At the r2SCAN+rVV10 level, MeOH adsorbed on GaAs(100)-(2×2), ending in As-S pairs (adsorbed without dissociation, 0.78/nm²) shows a Bader charge on the adsorbate (net, positive for electron loss) of -0.02 e and an adsorbate-induced shift of the vacuum level of -0.32 eV.
According to r2SCAN+rVV10, the etch reaction NiF2(s) + HNMe2(g) → NiF(NMe2)(g) + HF(g) of bulk NiF2 (P42/mnm) has a ΔE_rxn per atom removed (overall reaction) of 3.67 eV.
According to rev-vdW-DF2 with spin-orbit coupling, a 6-layer stack of BN in Ab Ca Ab Bc Ca Ab stacking (sites lettered from the bottom, anions in capitals) (remark: not checked against measurements) has a calculated band gap Eg of 3.92 eV.
According to harmonic transition-state theory on rev-vdW-DF2, the decomposition of CH3CHCH2* to CH2CHCH2* + H* over Al/Co-terminated CoAl(110) in the presence of coadsorbed AlCl (6.6 nm⁻²) (surface cell area 0.91 nm²) (remark: this method missed its lab check on clean surfaces' barriers; the layer rearranges into a higher form than its reference, and a lower one may exist) has a log10(k1/s⁻¹), forward step, T = 200 °C of -1.1, a log10(k1/s⁻¹), forward step, T = 300 °C of 1.4, a log10(k1/s⁻¹), forward step, T = 400 °C of 3.1 and a log10 of the reactive sticking probability at 300 °C, assuming no blocking by the layer of -12.8.
At the DD-PBE0 on HSE06 geometries level, the Mg–Zr complex (Mg_Al–Zr_Al) in α-Al2O3 (R-3c) (charge -1, spin 1/2, about C1 symmetry, nucleus: Al with 6 O at 1.84 to 2.01 Å, 3.52 Å from the atom with the most spin) shows a ²⁷Al CQ of -5.95 MHz and a Voronoi atomic spin population ρ of 0.004 electrons.
According to TASK on r2SCAN geometries, MgZnO2, Pmc2₁ phase, with 12.5% of Mg replaced by Sn (2.6 × 10^21 cm^-3) (periodically doped ordered alloy, neutral impurities, r2SCAN cell parameters from before doping, excluding SOC) (remark: not checked against measurements; the host is distorted throughout the cell) has a change in energy with doping of the lowest level arising from valence band edge splitting of -0.275 eV, a spectral weight carried by the lowest component of the split valence band maximum of 41 %, an Ev(doped) − Ev(undoped) for the second-lowest sublevel of the split edge of 0.141 eV and a spectral weight of the second-lowest VBM-derived level of 41 %.
According to ωB97X-D3(BJ), the reactant complex of the gas-phase protolysis TiBr4 + CH3C(O)OH → Ti(CH3C(O)O)Br3 + HBr (singlet) has a H–Br distance (bond formed in the reaction) of 2.24 angstrom and a Mayer bond order of the new H–Br bond made by the reaction of 0.14.
At the rev-vdW-DF2//r2SCAN+rVV10 level, the reaction 1/2 F2(g) → F(surface) on C54-type TiSi2(001), clean and reconstructed, after F adsorption at 15.3 nm⁻² (1.57 nm² surface cell) (remark: not checked against measurements; a rebuilt layer, which a real surface needn't reach) shows a mean reaction energy between zero coverage and this coverage of -4.14 eV and a mean differential reaction energy over the coverage step from 11.5 per nm² to this coverage of -4.07 eV.
According to r2SCAN on r2SCAN+rVV10 geometries, one Ne atom in Ga2O3 with an amorphous structure (most favorable site in one cell, center to nearest glass atom 2.45 Å before insertion, shortest contact after insertion 2.57 Å for Ne–O) (remark: not checked against measurements; a learned potential made the glass) has an E_sol (vs. free gas, < 0 if bound) of 0.20 eV.
At the binary-encounter-Bethe (BEB) theory on G0W0 levels//ωB97X-D3(BJ) level, gaseous AlH2(NEtMe2) (name: (ethyldimethylamine)dihydridoaluminium) (remark: not checked against measurements) shows a 8 eV total electron ionisation (EI) cross-section of 0.649 Å², a 10 eV total electron ionisation (EI) cross-section of 1.30 Å², a 12 eV total electron ionisation (EI) cross-section of 2.30 Å², a 15 eV total electron ionisation (EI) cross-section of 4.22 Å², a 20 eV total electron ionisation (EI) cross-section of 8.30 Å² and a 30 eV total electron ionisation (EI) cross-section of 14.0 Å².
At the RPBE-D3(0) on r2SCAN+rVV10 geometries level, one B atom on free-standing pristine monolayer 1H-WS2 (remark: r2SCAN+rVV10 missed the one such barrier measured; bonds of the sheet break open; only between two bound sites, not for getting free; partly strain, at r2SCAN+rVV10's lattice constant) shows a barrier to cross the sheet from the site where it first adsorbs of 0.56 eV.
According to HSE06 on r2SCAN geometries, a Ga atom (bonded to 5 O; 3.45 Å from the defect) at an O vacancy (charge +2; the missing O was bonded to 3 Ga; nearest metals Ga at 2.1 Å, Ga at 2.5 Å, Ga at 2.8 Å, Ga at 3.1 Å and Ga at 3.2 Å) in amorphous In-Ga oxide (In:Ga = 1:5) (remark: such values missed their lab check; a learned potential made the glass) has a NQCC C_Q for Ga-71 of 25.6 MHz.
According to a mean-field microkinetic model on RPBE//rev-vdW-DF2 (worse than guessing on published processes), thermal ALD of MoSi2 on Si-terminated hexagonal MoSi2(10-11) from MoH2Cp2, then SiCl4, then H2 (doses: 10 Pa for 2 s then 100 Pa for 10 s then 100 Pa for 10 s, with 5 s purges) (remark: this model missed its lab check; growth from the precursor alone may be false; the model has no sink for the precursor's carbon, so any that stays limits growth; no growth of MoSi2; that may be false, as this functional puts deposition too far uphill) has a net Mo gain per ALD cycle at a substrate temperature of 100 °C of 0.00 atoms/nm², a net Si gain per ALD cycle at a substrate temperature of 100 °C of 0.00 atoms/nm², a net Mo gain per ALD cycle at a substrate temperature of 200 °C of 0.00 atoms/nm², a net Si gain per ALD cycle at a substrate temperature of 200 °C of 0.00 atoms/nm², a net Mo gain per ALD cycle at a substrate temperature of 300 °C of 0.00 atoms/nm² and a net Si gain per ALD cycle at a substrate temperature of 300 °C of 0.00 atoms/nm².
According to GGA-PBEsol, perovskite SrZrO3 with 1 In for Zr and 1 interstitial H in 8 formula units (lowest arrangement found, stress-free, space group P1, pseudocubic axes a ≤ b ≤ c, single domain at 0 K and fixed strain) (remark: the same calculation in r2SCAN+rVV10 missed its lab check; the cell is polar, so this may be a frozen ferroelectric's response) has an average static dielectric constant of 33.2, an εs along a of 28.8, a static permittivity in the b direction of 30.8 and a static k value in the c direction of 40.0.
According to harmonic transition-state theory on rev-vdW-DF2, the reaction HCOOH* → HCO* + OH* on Ru(10-15) precovered with 2.2 tmm per nm² (1.35 nm² cell, tmm: trimethylenemethane) (remark: this method missed its lab check on clean surfaces' barriers; the layer has a lower arrangement that the search missed; counts from the reactant's rearranged layer; the search may have missed a lower arrangement of the layer; any barrier to entering the layer is left out) has a log10 of the reactive sticking probability at 300 °C, assuming no blocking by the layer of 0.0.
At the r2SCAN with half a core hole level, an O atom (neighbours Zn at 1.86 Å (which has 4 O), Zn at 1.89 Å (4 O), In at 2.10 Å (6 O)) in amorphous 2:1:2 indium-gallium-zinc oxide (no defects, quench #6, broadening = 1 eV, energy calibrated to expt. ZnO peak) (remark: not checked against measurements; a learned potential made the glass) shows a σ_peak (O K-edge absorption, 1st of 3 peaks) of 0.88 Mb, a maximum cross-section σ_max of O K-edge absorption peak 2 of 3 of 0.86 Mb and a σ_peak (O K-edge XAS, peak 3 of 3) of 0.54 Mb.
At the r2SCAN+rVV10 level, 1H-WS2 monolayer, free-standing, with two side-by-side S vacancies in the upper S plane and one Cd atom (as adsorbed, incident from above) shows a q_Bader(Cd) of 0.30 e, a Hirshfeld moment on Cd of 0.60 Bohr magnetons, a spin moment of the whole cell (N↑ − N↓) of 2 Bohr magnetons and a nearest-neighbour Cd–W distance of 3.03 angstrom.
According to r²SCAN, a Ga atom (bonded to 4 O; 3.54 Å from the defect) at an O vacancy holding one H (charge -1; as H on metal; the missing O was bonded to 1 In and 2 Ga; nearest metals Ga at 1.7 Å, Ga at 1.8 Å, In at 2.4 Å, Zn at 2.8 Å and Zn at 3.2 Å) in glassy InGaZnO4 (remark: not checked against measurements; a learned potential made the glass; metals trap two of the electrons, and in HSE06 such forms are almost never as stable as charge +1; without the cell's charged background, about 0.2 eV higher per unit of positive charge; with the core hole its sign may differ) has an initial-state ΔBE(Ga 1s) vs. the Ga mean in the defect-free film of -0.07 eV and an initial-state gallium 1s core-electron binding energy minus that of the same atom without the defect of -0.01 eV.
At the HISS level, interstitial O in the Al2O3/Si(001) interface region (7.7 Å into the Si from interface 2, the lower (001) face of Si against Al2O3, bonded to 2 Si at charge 0) (remark: one site in one model; shallow levels aren't counted) shows a single stable charge state over the full range of EF in the Si gap of 0.00 e.
At the harmonic transition-state theory on r2SCAN+rVV10//rev-vdW-DF2 level, the reaction HCHO* → HCO* + H* on Ir(111) precovered with 2.9 CH2CHCH2 per nm² (1.03 nm² cell) (remark: the same calculation in rev-vdW-DF2 missed its lab check on clean surfaces' barriers; any barrier to entering the layer is left out; the saddle is mainly another motion than the bond's breaking) shows a log10 of the reactive sticking probability at 300 °C, assuming no blocking by the layer of 0.0.
At the r2SCAN+rVV10 level, the reaction Hf-O + NH3 → Hf-NH2 + H-O of one molecule with one Hf-O bond in La2Hf2O7 with an amorphous structure (single typical site, bond length 2.02 Å, target Hf coordination: 6 O, leaving O coordination: 2 Hf and 1 La, angles to the bond at O: 104°, 138°) (remark: this method missed its lab check on reaction energies; a learned potential made the glass; other bonds change too; the search is unsure in glasses with a metal; the attacked bond doesn't fully break) shows a net reaction energy E_rxn (reference: molecule in vacuum and empty glass matrix, negative values favorable) of 1.77 eV.
According to HISS, C in place of Si close to the boundary between the SiO2 film and the 4H-SiC(11-20) substrate (distance 0.9 Å from interface 1 into 4H-SiC) (remark: one site in one model; one charge is only metastable; the same calculation in HSE06 missed its lab check) has a defect level (+2/+1) above EV of 4H-SiC of -0.29 eV and a defect level (-1/-2) above EV of 4H-SiC of 3.92 eV.
At the r2SCAN ΔSCF level, Zn on Ga's site next to interstitial H in CuAu-I ordered InGaAs2 (P-4m2) (In and Ga in alternate (001) planes (the real alloy is mostly random), charge 0, atom: As with 1 H at 1.52 Å, 1 Ga at 2.46 Å and 2 In at 2.64 Å, 1.5 Å from the defect) (remark: such values missed their lab check; one k-point can split like atoms by about 0.3 eV) shows a binding-energy shift of the As 3d photoemission peak from its position in the defect-free material of 0.51 eV, an As 3d initial-state CLS vs. defect-free bulk of 0.32 eV and a screening contribution to the As 3d binding-energy shift with respect to the pristine crystal of 0.19 eV.
According to DD-RSH-CAM, interstitial Fe in Ta3N5 (Cmcm) (remark: a lower state may be missing; less sure for a partly filled d or f shell; this method missed its lab check) has a (+3/+2) charge transition level above the VBM of 0.76 eV and a (+3/+2) charge transition level below the CBM of 1.55 eV.
According to r²SCAN, an In atom (bonded to 6 O; 3.89 Å from the defect) at interstitial H (charge +1; as a hydroxyl; nearest metals Ga at 2.4 Å, In at 2.5 Å, In at 2.8 Å, In at 2.9 Å and In at 3.0 Å) in amorphous 3:2:1 indium-gallium-zinc oxide (remark: not checked against measurements; a learned potential made the glass; without the cell's charged background, about 0.2 eV higher per unit of positive charge; with the core hole its sign may differ) has an initial-state ΔBE(In 1s) vs. the In mean in the defect-free film of 0.12 eV and an initial-state indium 1s core-electron binding energy minus that of the same atom without the defect of 0.05 eV.
According to PBEsol on HSE06 geometries, the N–vacancy complex (N_Ge–V_Ge) in diamond-cubic Ge (Fd-3m) (at the measured lattice, charge -2, spin 1/2, about Cs symmetry, nucleus: Ge with 4 Ge at 2.45 to 2.47 Å, 4.28 Å from the atom with the most spin, mean of 2 alike) (remark: probably depends on the cell's size; sensitive to the k-mesh; the isotropic part lacks core polarization) has an isotropic ⁷³Ge hyperfine constant of -4.74 MHz and an anisotropic ⁷³Ge hyperfine coupling constant b (A∥ = a + 2b) of -1.20 MHz.
At the r2SCAN+rVV10 on r2SCAN geometries level, one impact of a neutral 50 eV Ar atom on Si(111), with one H on each top Si atom, after 5.2 exchanges per nm² of H for Cl (incident along the normal, on a line that passes 1.16 Å from Cl 2.0 Å above the top and 1.16 Å from Si 0.1 Å below the top, slab at 0 K) (remark: not checked against measurements; a longer run might end differently; the slab is thin for this impact; one trajectory, not a mean) shows a net energy change of the relaxed slab plus any departed species at rest, relative to the pristine slab and the free projectile of 12.44 eV.
At the HSE06 ΔSCF on r2SCAN+rVV10 geometries level, an N atom (in H6NSi2; bonded to 2 Si, and to Hf of the surface) of reacted trisilylamine (split into H6NSi2 (on Hf) and SiH3 (on O)) on monoclinic HfO2 with a fluorinated (001) face carrying bridging fluorine at an areal density of 7.6 nm⁻² (coverage 0.95 × 10¹⁴ cm⁻²) (remark: not checked against measurements; one of several forms of this termination; the surface is metastable, as it has a lower form; other products may be lower) shows a N 1s binding energy shift relative to N bonded to 3 Si in gas-phase SiH3(NSi2H6) of -1.51 eV.
According to r²SCAN, the B–Sc complex (B_Ga–Sc_Ga) in α-GaN (charge +1, Cs symmetry, local vibrational mode: the 4th highest of 8, mostly of atoms other than the defect's B, in a phonon gap) (remark: its lab check passed, but had no case like this) has a harmonic vibrational wavenumber of 502 1/cm and a harmonic wavenumber after ¹⁴N → ¹⁵N isotope substitution at an N site 1.49 Å from the defect B atom of 494 1/cm.
At the B3LYP-D4/C-PCM level, the first transition state in the aqueous cleavage of the Al-N bond of Al(OH)2(H2O)-NHAl(OH)2(H2O) (a cluster model of AlN) by H2O2 (keeping its O-O bond) (3 further explicit waters, etchant at 1 mol/L, a path on which the metal first binds the new group; at this point: Al-O forms and 2 H transfers) shows an Al(central)–N(leaving) bond length of 1.934 angstrom, an abs(ν_imag) of 1054 1/cm, a forming Al–O bond distance of 2.027 angstrom and an entering group–reaction centre–leaving group angle of 85 deg.
At the rev-vdW-DF2 level, the reaction Ni(tmeda)Cl2* → Ni(CH3N(CH2)CH2CH2N(CH3)CH3)Cl2* + H* on Al/Ni-terminated NiAl(110) precovered with 21.9 Ni per nm² (1.64 nm² cell, tmeda: tetramethylethylenediamine) (remark: the program warned about an electronic state) shows a length of the breaking C-H bond in the transition state of 1.51 angstrom, a ν‡ (magnitude of the imaginary frequency, fixed slab) of 732 1/cm, a q_ads(TS), net Bader charge of -0.16 e and a ZPE(TS) − ZPE(reactant state) of -0.18 eV.
According to r2SCAN molecular dynamics, the recoil ejection of SiF from the surface of β-Si3N4(0001) with 6.0 NH2 and 6.0 NH per nm², then modified (NH2 replaced by F: 0.7 per nm²) (one run with SiF recoiling as a unit at an initial 21.81 eV along the outward normal, bound to the surface by 3 Si–N bonds, its Si starting 2.32 Å below the uppermost atom, 1.50 nm² supercell at 0 K) has a maximum atomic displacement in the slab as the SiF clears the surface of 1.38 angstrom.